Calculated properties

| crystal | space group | system | theory | remark | result |
|---|---|---|---|---|---|
| In-Ga-Zn oxide (amorphous, 2:1:3 metal atomic ratio) | - | Zn atom (bonded to 2 O; to 3 O without the defect; 2.26 Å from the defect) at an O vacancy (charge 0; the missing O was bonded to 1 In and 2 Zn; nearest metals In at 1.2 Å, Zn at 2.3 Å, Zn at 2.4 Å, In at 3.0 Å and Zn at 3.1 Å) | HSE06 on r2SCAN geometries | such values missed their lab check; a learned potential made the glass; includes a lasting rearrangement of the glass | C_Q (e²qQ/h) of ⁶⁷Zn 46.7 MHz |
| LiGe | I41/a | r2SCAN structure | HSE06 + Boltzmann transport with a constant mean free path | the same calculation in r2SCAN missed its lab check; its Fermi surface is small, so slight doping could change this greatly | effective carrier density derived from the magnitude of the averaged Hall coefficient at 295 K 0.0664 ×10²² cm⁻³; 295 K Hall mobility per nm of MFP 3.89 cm²/Vs |
| O segregant at the N-terminated Cu(111)/TiN(111) coincidence interface | - | solute coverage 1 atom per 0.66 nm², 4:3 coincidence cell, 30° rotation, TiN strained -2.4% and -2.4% | DFT (PBEsol) | the same calculation in r2SCAN missed its lab check; an idealized interface, with no sites tried inside the TiN | change in Griffith work of interfacial separation per solute atom (Rice-Wang, negative if embrittling), solute on the TiN fracture surface -0.01 eV |
| amorphous SiO2 with 4.1×10¹⁴ OH/cm² | - | reaction O-[C6H15Si]* + Ru(EtCp)2 → O-Ru(EtCp)* + [C6H15Si]EtCp (Ru(EtCp)2 = bis(ethylcyclopentadienyl)ruthenium) at a full inhibitor layer of butyl(dimethylamino)dimethylsilane (bound by SiMe2(nBu)(NMe2) + H* → SiC6H15* + C2H7N; 2.1 per nm²), 1.45 nm² supercell, gas pressure 10 Pa | transition-state theory on r2SCAN+rVV10 | not checked against measurements; from a constrained structure, not a true saddle; one patch of a glass that a learned potential made; the slab has a lower form; with estimated vibrations | base-10 logarithm of the Arrhenius A factor for reaction from the adsorbed precursor state in s⁻¹ at 250 °C 11.1; lg(k/s⁻¹) for the reaction starting from the adsorbed state, 250 °C -30.9 |
| CH3(a) → CH2(a) + H(a) on the Ir(211) facet | - | - | r2SCAN+rVV10//rev-vdW-DF2 | the same calculation in rev-vdW-DF2 missed its lab check | forward barrier Ea,fwd, referenced to the adsorbed reactant 0.15 eV |
| bare ruthenium(0001) | - | reaction HfCp(NMe2)3 → Hf(C5H5)(NMe2)2* + NMe2* (HfCp(NMe2)3 = (cyclopentadienyl)tris(dimethylamido)hafnium) at a full inhibitor layer of butanethiol (bound by BuSH → C4H9S* + ½ H2; 5.7 per nm²), lateral cell area: 1.57 nm² | r2SCAN+rVV10 | not checked against measurements; a surface atom is drawn up, over an unknown barrier; from a constrained structure, not a true saddle; the inhibitors move aside, over an unknown barrier | ETS − E(separated reactants) 7.50 eV; activation barrier from the adsorbed state 8.20 eV; inhibitor-induced shift in transition-state energy (inhibited minus uninhibited surface, each at its best site) 9.99 eV |
| NH2/NH-terminated amorphous Si3N4 after structural rearrangement | - | one impact of a neutral 25 eV Ar atom, normal incidence, impact parameters 1.12 Å to N (4.2 Å deep) and 0.41 Å to Si (5.2 Å deep), slab at 0 K, depth measured from the topmost host atom, positive inward | r2SCAN molecular dynamics | one trajectory, not a mean; a learned potential made the glass | projectile depth at 37.5 fs 2.83 Å; projectile depth at 41.9 fs 3.20 Å; projectile depth at 71.9 fs 4.14 Å; projectile depth at 127.4 fs 3.15 Å; projectile depth at 184.4 fs 1.51 Å; projectile depth at 233.9 fs -0.38 Å |
| gas-phase reaction SiH3(NMe2) + NH3 → SiH2(NH2)(NMe2) + H2 | - | - | transition-state theory on CCSD(T)//PBE0-D3(BJ) | not checked against measurements; the barrier from the reactants' complex may be much higher | log10 of the pseudo-first-order rate coefficient (s⁻¹) at 200 °C under 100 Pa of the co-reactant -15.2; log10 of the pseudo-first-order rate coefficient (s⁻¹) at 300 °C under 100 Pa of the co-reactant -12.2; log10 of the pseudo-first-order rate coefficient (s⁻¹) at 400 °C under 100 Pa of the co-reactant -10.0 |
| bare Cu2O(111) surface | - | ordered monolayer of the phosphonic acid C2H7O3P (R-PO(OH)2 → RPO3H* + H*, R = ethyl, H* on a surface anion), 3-molecule cell, 4.84 molecules/nm² | optB88-vdW on rev-vdW-DF2 geometries | this kind of calculation missed its lab check; such changes were mostly too negative; a non-stoichiometric surface may be more stable; not every molecule is bonded to the surface; protons moved, so the layer isn't quite the equation's product; includes a rearrangement of the surface | Φ_coated − Φ_uncoated (step in E_vac at zero band bending) -1.13 eV |
| gas-phase reaction GaCl3(NHMe2) → GaCl3 + HNMe2 | - | - | a collision-limit estimate on PBE0-D3(BJ) | not checked against measurements | upper bound on log10(k∞/s⁻¹) at 200 °C 1.5; upper bound on log10(k∞/s⁻¹) at 300 °C 4.4; upper bound on log10(k∞/s⁻¹) at 400 °C 6.5 |
| bare copper(111) | - | reaction Ru(tmm)(CO)3 → Ru(tmm)(CO)2* + CO* (Ru(tmm)(CO)3 = tricarbonyl(trimethylenemethane)ruthenium) at a full inhibitor layer of butylphosphonic acid (bound by BuPO3H2 → PC4H10O3* + ½ H2; 5.4 per nm²), 1.48 nm² supercell, gas pressure 10 Pa | transition-state theory on r2SCAN+rVV10 | not checked against measurements; a higher saddle may lie on the way; a surface atom is drawn up, over an unknown barrier; an unconfirmed saddle; the inhibitors move aside, over an unknown barrier; with estimated vibrations | base-10 logarithm of the Arrhenius A factor for reaction from the adsorbed precursor state in s⁻¹ at 250 °C 13.0; lg(k/s⁻¹) for the reaction starting from the adsorbed state, 250 °C -18.4 |
| GaAs (001) (beta2(2x4) reconstruction, otherwise clean) | - | reaction C2H5* → H* + C2H4(g) (β-hydride elimination; the group's β H atom goes to a surface As atom that is bonded to its site) at a threefold atom at the trench's edge and the dimer atom that it bears (Ga-C2H5 and bare As), 2.55 nm² slab cell | r2SCAN+rVV10 | - | ZPE correction to Ea -0.19 eV; difference in zero-point energy between the separated products and the reactant state (products minus reactant) -0.17 eV |